Computed values

DFT (r2SCAN) gives Mg₂Zn₂Se₃Te (space group C2, monoclinic) a static dielectric constant of 8.3.

DFT (PBEsol) gives Ag₂Al₂SSe₃ (space group C2, monoclinic) (uniaxially strained by +2.4% along [100]) (remark: doubtful) a static dielectric constant of 9.4.

DFT (r2SCAN) gives Sc₂SiGeO₇ (space group Cm, monoclinic) (-0.75% (001) biaxial strain) a static dielectric constant of 10.7.

DFT (r2SCAN) predicts that ZnLa₂SiO₆ (space group R3̄, rhombohedral) has a static dielectric constant of 27.3.

DFT (PBEsol) predicts that In₂Ga₄AlP₇ (space group Imm2, orthorhombic) (uniaxially strained by +1% along [100]) (remark: doubtful) has a static dielectric constant of 12.9.

DFT (PBEsol) gives Mg₄Hg₂Te₃S₃ (space group P1, triclinic) (remark: doubtful) a static dielectric constant of 11.1.

r2SCAN+D3(BJ)-ATM predicts that LaAlO3 (space group Imma) has a static dielectric constant of 26.1. In experiments on LaAlO3 (R-3c), the static permittivity is 24 (single crystal, 300 K, at 10 GHz).

DFT (PBEsol) predicts that YGaF6 (space group Fm-3m) (+2% biaxial strain in the (001) plane) has a static dielectric constant of 6.6.

r2SCAN+D3(BJ) gives CaBi₂ZrO₆ (space group R3, rhombohedral) (at 6 GPa) a static dielectric constant of 35.8.

DFT (PBEsol) gives shcherbinaite (vanadium pentoxide) (remark: doubtful: two programs disagree under PBEsol) a static dielectric constant of 17.3. As measured, V2O5 (Pmmn) has a static permittivity of 14.

DFT (r2SCAN) gives Rb₂TeS₂ (space group Cmc2₁, orthorhombic) (+2% (001) biaxial strain) a static dielectric constant of 8.7.

DFT (r2SCAN) predicts that Sc2GeSnO6 (space group R3) has a static dielectric constant of 42.9.

DFT (PBEsol) gives CsRbNa2ZrTiO6 (space group Amm2) a static dielectric constant of 10.5.

DFT (PBEsol) predicts that Sc₂CdO₄ (space group R3m, rhombohedral) (fixed Sc₂ZnO₄ cell) has a static dielectric constant of 16.5.

DFT (PBEsol) predicts that K₃Br₂ClF₆ (space group C2/m, monoclinic) has a static dielectric constant of 5.7.

DFT (PBEsol) predicts that Cd₄SbAsI₂ (space group I4̄, tetragonal) (remark: doubtful) has a static dielectric constant of 13.4.

DFT (r2SCAN) gives CsRbLi2S2 (space group P4mm) a static dielectric constant of 8.4.

DFT (r2SCAN) gives Sr₆GeO₈ (space group Fm3̄m, cubic) a static dielectric constant of 14.2.

DFT (PBEsol) predicts that K₂LuGaO₄ (space group P2/m, monoclinic) has a static dielectric constant of 19.4.

DFT (r2SCAN) predicts that lanthanum disulfide (space group C2/m, monoclinic) has a static dielectric constant of 15.1.

DFT (PBEsol) predicts that orthorhombic LaScO3 (space group Pnma) (+2.4% uniaxial strain along [010], other dimensions held) has a static dielectric constant of 34.7. Experimentally, unstrained LaScO3 (Pnma) has a static permittivity of 30 (298 K).

DFT (r2SCAN) gives scheelite-type scandium vanadate (+2% biaxial strain in (110), no Poisson relaxation) a static dielectric constant of 25.4.

DFT (PBEsol) gives β-gallium(III) selenide (space group Cc, monoclinic) (+1.6% biaxial strain in (001), no Poisson relaxation) (remark: doubtful) a static dielectric constant of 12.1.

DFT (r2SCAN) gives NaPtPS₄ (space group I4/mcm, tetragonal) (at 1 GPa) a static dielectric constant of 7.4.